With a mean-field microkinetic model on r2SCAN+rVV10//rev-vdW-DF2 (worse than guessing on published processes), we obtain for thermally driven rhodium ALD on (211)-oriented Rh with (η5-C5H4Et)Rh(1,5-cod) in the first half-cycle and NH3 in the second (doses: 10 Pa for 2 s then 100 Pa for 10 s, with 5 s purges, cod: 1,5-cyclooctadiene) (remark: this model missed its lab check; every site acts as a step edge in the model; the precursor already loosens a ligand as it lands; the model has no sink for the precursor's carbon, so any that stays limits growth; no sign that the precursor is stable; the slab's lower magnetic state isn't used) an ALD window upper limit (scan range 50–400 °C) of 400 °C.

With DFT-HSE06, we obtain for a titanium-for-yttrium substitution (Ti_Y) in cubic Y2O3 (charge +2, spin 1/2, on the Y site with 6 O at a mean 2.28 Å, about C1 symmetry, nucleus: Y with 6 O at 2.21 to 2.40 Å, 2.25 Å from the atom with the most spin) a Voronoi spin population of the atom of -0.012 electrons, a net s-electron spin within the atom's projector augmented-wave sphere of -0.002 electrons, an atomic p spin population ρ_p (PAW sphere) of -0.007 electrons and an atomic d spin population ρ_d (PAW sphere) of -0.014 electrons.

Calculations on the elementary step NH2NH* + * → NH2* + NH* on Ni(111) with r2SCAN+rVV10//rev-vdW-DF2 (remark: not checked against measurements) yield a reaction energy at infinite separation of the adsorbed species of -1.27 eV.

Calculations on the hydroxylated monoclinic ZrO2(001) surface bearing 7.5 bridging OH/nm², after 1.9 OH/nm² were substituted by Cl (1.07 nm² cell) with r2SCAN+rVV10 yield a back bonds broken per computational cell of 0.

With r2SCAN+rVV10, we obtain for the band of the rock of CH3 bonded to Al (mixed with the Al-C stretch of CH3 bonded to Al; 2 modes per cell) at the reacting site before the step Cl* + AlMe2* → AlMe2Cl (earlier: AlMe2Cl monomer dissociates at its bond to Cl) on Ir(111) with no preadsorbed species (1.0 nm² cell) (remark: not checked against measurements) an IR band intensity per simulation cell (electric field along the surface normal) of 2.1 km/mol.

With DFT (LDA), we obtain for a parallel bilayer of CdI2-type ZnCl2 on HfS2 sliding from AbC AbC to AbC BcA stacking (sites lettered from the bottom, anions in capitals, strained to a common lattice) (remark: not checked against measurements) a lattice constant of 3.525 Å, a Δ(V_vac,top − V_vac,bottom) of -55.0 mV, a switchable P_2D (half the absolute change in vertical dipole per area) of 0.243 pC/m, a ΔE_slide out of AbC AbC stacking of 17.38 meV per unit cell, an area-normalised sliding barrier from the AbC AbC stacking of 1.616 meV/Å² and a sliding activation energy out of AbC BcA stacking of 4.75 meV per unit cell.

Calculations on the aqueous cleavage of the Ti-O bond of Ti(OH)3-OTi(OH)3 (a cluster model of TiO2) by acid hydrolysis with H3O⁺ (3 further explicit waters, etchant at 1 mol/L, hydrolysis) with r2SCAN-D4/SMD//B3LYP-D4 (remark: this method missed its lab check; the change with temperature is unreliable; the metal has fewer neighbors than in many solids, so may react far more easily than its film; the metal may hold too few waters; ωB97M-V's barriers on metals are below measured ones; forms with a further bridge, which can be much lower, were left out) yield a lg(k/s⁻¹) per bond from Eyring theory at 80 °C and c(etchant) = 1 mol/L of 5.5 and a lg(k/s⁻¹) per bond from Eyring theory at 160 °C and c(etchant) = 1 mol/L of 5.1.

Calculations on a single Al adatom at an A step (with a square microfacet), with Ag in every second site of its edge, of Al(111) with RPBE (remark: the same calculation in r2SCAN+rVV10 missed its lab check on barriers; the adatom is metastable, as it's lower once it enters or rearranges the surface; the added element's arrangement is assumed) yield a hopping activation energy on the upper side of the step, on the terrace of 0.030 eV, a migration barrier along the step bottom, by hopping of 0.366 eV, a hopping barrier for interlayer transport down the step, measured from the upper-edge site of 0.383 eV, an Ehrlich–Schwöbel barrier via hopping (saddle-point energy at the step minus that on the terrace) of 0.343 eV, an exchange barrier for interlayer transport down the step, measured from the upper-edge site of 0.029 eV and an excess energy of the exchange-descent transition state over the terrace-diffusion transition state of -0.011 eV.

Calculations on a substitutional platinum dopant (Pt_C) in C (Fd-3m, no. 227) (charge -1, spin 3/2, about Td symmetry, nucleus: C with 3 C at 1.49 Å and 1 Pt at 1.88 Å, 1.88 Å from the atom with the most spin, mean of 4 alike) with DD-PBE0 on HSE06 geometries yield a ¹³C isotropic hyperfine parameter a_iso of 7.65 MHz, a ¹³C anisotropic hyperfine parameter b (A∥ = a + 2b) of 11.0 MHz and a Voronoi spin population of the atom of 0.289 electrons.

With DFT-r2SCAN, we obtain for a Zn atom (bonded to 5 O; 3.75 Å from the defect) at an O vacancy with one H 2.3 Å away (charge -1; as H on metal; the missing O was bonded to 3 In and 1 Ga; the metals nearest to the vacant site are In at 1.9 Å, In at 1.9 Å, Ga at 2.1 Å, In at 2.6 Å and Ga at 3.6 Å) in amorphous InGaZnO4 (a-InGaZnO4) (remark: not checked against measurements; a learned potential made the glass; it may ionize in a larger cell; metals trap two of the electrons, and in HSE06 such forms are almost never as stable as charge +1; without the cell's charged background, about 0.2 eV higher per unit of positive charge; with the core hole its sign may differ) a Zn 1s binding energy shift without final-state effects, relative to the Zn average in the defect-free film of 0.12 eV and an initial-state Zn 1s core-level shift (CLS) from the same atom's binding energy in the pristine structure of -0.05 eV.

With r2SCAN+rVV10//rev-vdW-DF2, we obtain for the MoF5–F bond-breaking step MoF6* → MoF5* + F* on Si-terminated Mo3Si(110) with 5.9 CH3 nm⁻² preadsorbed (1.35 nm² cell) (remark: the same calculation in rev-vdW-DF2 missed its lab check on clean surfaces' barriers; the layer rearranges into a higher form than its reference, and a lower one may exist; DFT didn't follow the whole path) an activation barrier relative to the adsorbed reactant of 0.86 eV and a transition-state destabilization relative to the clean surface, both energies referenced to the gas (positive = less stable) of 0.07 eV.

Calculations on a lone Ni ad-atom on Hf(0001) with transition-state theory on r2SCAN+rVV10 with PBEsol's prefactor (remark: this method missed its lab check on barriers; the program warned about an electronic state; the slab's magnetism may be an artefact) yield a per-path rate constant for hopping in the lowest-barrier direction at 25 °C of 7.8e+08 s⁻¹, a per-path rate constant for hopping in the lowest-barrier direction at 100 °C of 4.1e+09 s⁻¹, a per-path rate constant for hopping in the lowest-barrier direction at 250 °C of 2.7e+10 s⁻¹ and a per-path rate constant for hopping in the lowest-barrier direction at 400 °C of 7.7e+10 s⁻¹.

With r2SCAN+rVV10, we obtain for a freestanding (111)-oriented cubic fluorite CeO2 (Fm-3m) film 5 cation layers thick (with 3 NH3 taken up on each face per 51 Å² cell) (remark: not checked against measurements; some molecules are loosely bound and turn easily; sensitive to the arrangement of H; the k-mesh can miss a band edge) an E_vac − E_VBM averaged over both surfaces of 5.14 eV, a mean of the top- and bottom-surface EAs of 3.02 eV and a theoretical VBM–CBM gap (counting any surface states) of 2.12 eV.

Calculations on the reaction O-H* + O-Sn(OH)3* → (O)2Sn(OH)2* + H2O (condensation; following O-H* + SnCl4 → O-SnCl3* + HCl and then O-SnCl3* + H2O → O-SnCl2(OH)* + HCl and then O-SnCl2(OH)* + H2O → O-SnCl(OH)2* + HCl and then O-SnCl(OH)2* + H2O → O-Sn(OH)3* + HCl; the grafted Sn is bonded to one O and one OH of the surface) on a-SiO2 at a surface coverage of 4.1 OH/nm² (1.45 nm² cell) with transition-state theory on HSE06-D3(BJ)//r2SCAN+rVV10 with a ωB97M-V cluster correction (remark: not checked against measurements; one patch of a glass that a learned potential made; the products lie above the transition state) yield a common logarithm of the barrier-crossing rate coefficient in s⁻¹ at 100 °C of 6.9, a common logarithm of the barrier-crossing rate coefficient in s⁻¹ at 200 °C of 8.0, a common logarithm of the barrier-crossing rate coefficient in s⁻¹ at 300 °C of 8.8 and a common logarithm of the barrier-crossing rate coefficient in s⁻¹ at 400 °C of 9.3.

With RPBE, we obtain for O diffusion along the Σ7 (111) twist grain boundary in fcc Cu (remark: the same calculation in r2SCAN missed its lab check) a diffusion activation energy along [3-2-1], including any defect formation of 0.76 eV, a diffusion activation energy along [14-5], including any defect formation of 0.76 eV, a change in diffusion activation energy from bulk to boundary (direction of lowest activation energy) of 0.29 eV and an activation energy of the triple product sδD_gb minus that of bulk diffusion (easiest direction) of -0.37 eV.

With DFT-r2SCAN, we obtain for interstitial N in wurtzite AlN (P63mc) (net spin 2 μB at charge +1 and 1 μB at charge 0) a configuration coordinate displacement ΔQ for the +1/0 transition of 2.08 amu^½ Å and a largest atomic displacement between the +1 and 0 charge states of 0.38 Å.